DFT results

Within DFT (r2SCAN), a random solid solution of Sn₀.₆₁₉Ti₀.₃₈₁O₂ (P4₂/mnm) is found to have an avg. NN spacing (Sn–O) of 2.06 Å and an avg. NN spacing (Ti–O) of 1.98 Å.